Calculated properties

formula  symmetry  case  functional  net spin moment [μB per atom]
MnNbI6  No. 162  -  PBE  0.5
MnFe3Co2Ni2  No. 69  +2% biaxial strain in the (001) plane, other dimensions held  PBE  2.1